DFT results

PET-OMat-S (machine-learned potential) predicts that VRe intermetallic (space group P21/m) (under +1.5% shear between [010] and [100]) has a strain energy of 1.280 meV atom⁻¹ and a τ of 1.917 GPa. PET-OMat-S (machine-learned potential) predicts that Fe3PdNi12 intermetallic (space group P4/mmm) (under +1.5% shear between [001] and [110]) has a strain energy of 0.979 meV atom⁻¹ and a τ of 1.865 GPa. CHGNet 0.3.0+D3(BJ) (machine-learned potential) predicts that ScGaNb2O8 (scandium gallium niobium oxide) (space group P-1) ((010) plane strained biaxially by +1.5%) has a strain energy of 4.157 meV atom⁻¹ and a mean in-plane stress (negative in compression) of 3.886 GPa. DFT-PBEsol gives Sn4Ge10SiC (space group P1) ((001) plane strained biaxially by -0.75%) a strain energy of 0.997 meV atom⁻¹ and a mean in-plane stress (negative in compression) of -0.824 GPa. PET-OMat-S (machine-learned potential) predicts that Ti2PtAl3 (space group Cmmm) (+1.5% shear strain between [100] and [010]) has a strain energy of 1.013 meV atom⁻¹ and a τ of 1.378 GPa. EAM (force field) gives Ta6WMo (space group I4/mmm) (+1% biaxial strain in the (110) plane) a strain energy of 2.731 meV atom⁻¹ and a mean in-plane stress (negative in compression) of 2.521 GPa. optPBE-vdW gives Hg3Zn2S5 (mercury zinc sulfide) (space group R3m) (under biaxial strain of +2% in the (11-20) plane, other dimensions fixed) a strain energy of 7.007 meV atom⁻¹ and a mean in-plane stress (negative in compression) of 2.354 GPa. MACE-MPA-0 (machine-learned potential) predicts that NaCl-type cerium nitride ((111) plane strained biaxially by +1%) has a strain energy of 2.719 meV atom⁻¹ and a mean in-plane stress (negative in compression) of 2.702 GPa. DFT (r2SCAN) gives 21H-silicon carbide ((0001) plane strained biaxially by +3%) a strain energy of 33.70 meV atom⁻¹ and a mean in-plane stress (negative in compression) of 16.39 GPa. SevenNet-0 (machine-learned potential) gives Y5AgSe8 (space group I-4) (+3.38% shear strain between [001] and [100]) a strain energy of 1.266 meV atom⁻¹ and a τ of 0.483 GPa. PET-OMat-S (machine-learned potential) gives Ni6PtGe4 (nickel platinum germanide) (space group P3m1) (under +3% shear between [11-20] and [0001]) a strain energy of 0.949 meV atom⁻¹ and a τ of 0.786 GPa. vdW-DF-C09 gives NaGaTe2 (sodium gallium telluride) (space group P-4m2) (under biaxial strain of +1% in the (001) plane, other dimensions fixed) a strain energy of 1.262 meV atom⁻¹ and a mean in-plane stress (negative in compression) of 0.579 GPa. DFT (LDA) gives WFe2Ni intermetallic (space group P4/mmm) ((001) plane strained biaxially by -0.8%) (remark: doubtful) a strain energy of 1.865 meV atom⁻¹ and a mean in-plane stress (negative in compression) of -3.375 GPa. PET-OMAD-S (machine-learned potential) predicts that rock salt titanium carbide (+1% uniaxial strain parallel to [110]) has a strain energy of 1.089 meV atom⁻¹ and a stress along the uniaxial loading direction (positive for tension) of 3.633 GPa. DFT (r2SCAN) predicts that TiNbN2 (space group P4/mmm) (+1.6% biaxial strain in the (001) plane, other dimensions held) (remark: doubtful) has a strain energy of 11.21 meV atom⁻¹. PET-MAD-S 1.6 (machine-learned potential) predicts that Nb4Co3Ni3Cu2 intermetallic (space group Pm) ((001) plane strained biaxially by +0.8%) has a strain energy of 1.673 meV atom⁻¹ and a mean in-plane stress (negative in compression) of 2.658 GPa. r²SCAN+rVV10 gives As2Ga2S3Te3 (space group R3m) (under biaxial strain of +1% in the (0001) plane, other dimensions fixed) a strain energy of 1.577 meV atom⁻¹ and a mean in-plane stress (negative in compression) of 1.183 GPa. SevenNet-0 (machine-learned potential) gives Zr8Co2N (zirconium cobalt nitride) (space group C2/m) (-2.4% uniaxial strain parallel to [010]) a strain energy of 2.439 meV atom⁻¹ and a stress along the uniaxial loading direction (positive for tension) of -1.746 GPa. DFT (r2SCAN) gives VCuAl intermetallic (space group P4/nmm) (under biaxial strain of -1.5% in the (100) plane, other dimensions fixed) (remark: doubtful) a strain energy of 6.951 meV atom⁻¹. PET-OMAD-S (machine-learned potential) gives Ruddlesden-Popper strontium orthostannate (space group I4/mmm) (under uniaxial strain of -3% in the [110] direction, other dimensions fixed) a strain energy of 8.348 meV atom⁻¹ and a stress along the uniaxial loading direction (positive for tension) of -6.278 GPa. MACE-MPA-0 (machine-learned potential) gives CrV2CN2 (space group Fmmm) ((001) plane strained biaxially by +1%) a strain energy of 3.314 meV atom⁻¹ and a mean in-plane stress (negative in compression) of 6.027 GPa. DFT (r2SCAN) predicts that Ga2AlN3 (gallium aluminum nitride) (space group P3m1) (under biaxial strain of +2% in the (0001) plane, other dimensions fixed) has a strain energy of 13.09 meV atom⁻¹ and a mean in-plane stress (negative in compression) of 9.293 GPa. PET-OMat-S (machine-learned potential) gives KSmSe2 (potassium samarium selenide) (space group R-3m) (+2% uniaxial strain parallel to [11-20]) a strain energy of 2.195 meV atom⁻¹ and a stress along the uniaxial loading direction (positive for tension) of 1.148 GPa. DFT (r2SCAN) gives Li2HPS4 (space group P1) (-1% uniaxial strain parallel to [100]) a strain energy of 0.179 meV atom⁻¹ and a stress along the uniaxial loading direction (positive for tension) of -0.269 GPa. PET-OMat-S (machine-learned potential) predicts that Au4B (gold boride) (space group R-3m) (under biaxial strain of -2.4% in the (0001) plane, other dimensions fixed) has a strain energy of 16.33 meV atom⁻¹ and a mean in-plane stress (negative in compression) of -6.966 GPa. DFT (r2SCAN) predicts that In3Al4AsBi6 (space group R3m) (+1.6% uniaxial strain along [0001]) has a strain energy of 1.956 meV atom⁻¹ and a stress along the uniaxial loading direction (positive for tension) of 1.182 GPa. MACE-MPA-0 (machine-learned potential) predicts that hexagonal close-packed nickel ((10-10) plane strained biaxially by -2%) has a strain energy of 9.767 meV atom⁻¹ and a mean in-plane stress (negative in compression) of -7.367 GPa. PET-OMat-S (machine-learned potential) predicts that mawsonite Cu6Fe2SnS8 (under biaxial strain of +3% in the (001) plane, other dimensions fixed) (remark: not the ground state) has a strain energy of 13.63 meV atom⁻¹ and a mean in-plane stress (negative in compression) of 3.701 GPa. optB88-vdW gives SrAg4Zn intermetallic (space group P-6m2) ((0001) plane strained biaxially by +2%) a strain energy of 4.647 meV atom⁻¹ and a mean in-plane stress (negative in compression) of 1.658 GPa. r²SCAN+D3(BJ)-ATM predicts that In8As7Sb (space group P-4m2) (under biaxial strain of +3.6% in the (001) plane, other dimensions fixed) has a strain energy of 26.35 meV atom⁻¹ and a mean in-plane stress (negative in compression) of 3.793 GPa. MACE-MPA-0 (machine-learned potential) predicts that Hf2Zr2CN3 (space group P3m1) (under biaxial strain of +3% in the (0001) plane, other dimensions fixed) has a strain energy of 40.98 meV atom⁻¹ and a mean in-plane stress (negative in compression) of 16.77 GPa. PET-MAD-S 1.6 (machine-learned potential) gives Ga4In3P5As2 (space group R3m) (under biaxial strain of +3% in the (0001) plane, other dimensions fixed) a strain energy of 19.93 meV atom⁻¹ and a mean in-plane stress (negative in compression) of 4.294 GPa.